First-principles data

[PBEsol] Ca4Sn3O10 in the Ruddlesden-Popper structure, no external stress (remark: not checked against measurements; the Ruddlesden-Popper cell can't hold tilts that may lower it): energy relative to 3 perovskite CaSnO3 + 1 rock-salt CaO = 120.1 meV per formula unit
[ωB97M-V/SMD//B3LYP-D4] wet-etch step in which aqueous H3O⁺ breaks the Si-Cl bond of SiH2(SiH3)-Cl (a model cluster for silicon previously etched with a halogen) by acid hydrolysis, microsolvated by 3 extra waters, 1 mol/L etchant, associative route (remark: this method missed its lab check; probably too high, as the hydronium must stay beside the bond): ΔEel(separated reactants → reactant complex) = -21.6 kJ mol⁻¹, ΔE_elec of the intermediate (adduct) vs. separated reactants = -15.7 kJ mol⁻¹, electronic energy of the second transition state (Si–Cl bond breaking with hydrogen transfer) with respect to the isolated reactants = 3.7 kJ mol⁻¹, electronic energy of the exit-channel complex relative to the separated-reactant asymptote = -10.8 kJ mol⁻¹
[ωB97M-V//ωB97X-D3(BJ)] gas-phase ion-pair formation e⁻ + AlH2(NMe3) → AlH(NMe3)⁺ + H⁻ + e⁻ (remark: not checked against measurements): reaction threshold energy from thermochemistry at 0 K = 7.89 eV
[ωB97M-V//ωB97X-D3(BJ)] gaseous MnCl3, name: manganese trichloride (remark: not checked against measurements; spin-contaminated): IE_v = 11.17 eV
[B3LYP-D4/C-PCM] OH⁻ attack on the phosphosilicate glass (PSG) model cluster Si(OH)3-OPO(OH)2 in water with rupture of the Si–O bond, microsolvated by 3 extra waters, 1 mol/L etchant, associative route (remark: this method missed its lab check): rise in G at 25 °C evaluated between the same two points as the ωB97M-V barrier = 69.0 kJ mol⁻¹
[RPBE on rescaled PBEsol geometries] cubic Pb in No. 225, (332) surface plane, stepped surface with (111) terraces, unreconstructed (remark: not checked against measurements): E_surf = 0.2 J/m²; vs experiment: Pb (fcc, Fm-3m): mean surface energy = 0.56 J/m²
[r²SCAN with HSE06 band edges] anatase TiO2 in I41/amd, interstitial W (remark: a lower state may be missing; a further charge may be stable): q_max (stable charge states) = 6 e, minimum stable charge state = 2 e
[HSE06] monoclinic Ga2O3, gallium-site tantalum (TaGa), lowest-energy structure taken separately for each charge (remark: not checked against measurements): relaxation volume for q = +1, EF at the VBM = 6.4 Å³, trace of the relaxation volume tensor for q = +1, EF at the CBM = 13.9 Å³